* trigonal AlAs2Ga2Sb in P3m1, uniaxial [11-20] strain of -1%: PET-OMat-S+D3(BJ) (machine-learned potential) mean atomic volume 24.9 Å3/atom
* Hf3Nb5N8 in Fmm2, +3% biaxial strain in the (001) plane: DFT (PBEsol) (remark: doubtful: the average over energy may be far from the value at the Fermi level itself, and can even change the other way) DOS near E_F (about ±0.4 eV) 0.336 states/eV per atom
* In2GaAlO6 in P-6m2, -2% biaxial strain in the (11-20) plane: DFT-LDA CBM effective mass 0.25 m_0
* orthorhombic ordered TiSi0.5Ge0.5 in Pmmm, +2.4% biaxial strain parallel to (100): DFT (PBE) lowest optical phonon frequency at Γ (imaginary shown as negative) 46.99 cm⁻¹